First-principles data

DFT-PBEsol run on rhodium (Fm-3m), randomly distributed substitutional Nb on Rh sites, concentration of 5.8 per 100 host sites finished: root-mean-square displacement of atoms from their ideal lattice positions = 0.03 Å, largest principal lattice strain in any cell vs. the perfect crystal at the same volume (±2 points) = 0.1 %